BaSrCa<sub>4</sub>SeTe<sub>5</sub> in Cm, monoclinic ((1,1) superlattice) was studied in HSE06 hybrid DFT, where its cell volume per atom equals 34 Å^3/atom.

Within DFT-LDA, A15 V<sub>3</sub>Ir is found to have a near-Fermi-level density of states (DOS, window half-width ≈ 0.4 eV) of 0.819 states/eV per atom.

Within SevenNet-0 (machine-learned potential), YCo2Ge in Cmcm is found to have a K<sub>0</sub> of 128 GPa.

RhPt2AlGa in Cmmm (1 + 1 superlattice) was studied in MGGAC (remark: doubtful: the k-mesh, or the interpolation on it, may be too coarse), where its near-Fermi-level density of states (DOS, window half-width ≈ 0.4 eV) equals 0.259 states/eV per atom.

TaTiNbMo<sub>3</sub> in P2/c, monoclinic ((2,2) superlattice) was studied in r2SCAN meta-GGA, where its heat of formation equals -0.1 eV per atom.

Within PET-OMat-S (machine-learned potential), CsScCdS3 in Cmcm is found to have a cell volume per atom of 28 Å^3/atom.

Within vdW-DF2, Ba2Cu2BiAs in P-6m2 (1 + 1 superlattice) (remark: doubtful: it includes the strain energy of another functional's geometry) is found to have a heat of formation of -0.7 eV per atom.

ordered Si<sub>0.5</sub>Ge<sub>0.5</sub>O<sub>2</sub> in P222<sub>1</sub>, orthorhombic ((2,2) superlattice) was studied in G0W0+BSE, where its exciton binding energy (lowest direct state) equals 1.758 eV, its lowest bright exciton energy equals 6.373 eV and its RI at 589 nm (incl. excitons) equals 1.565.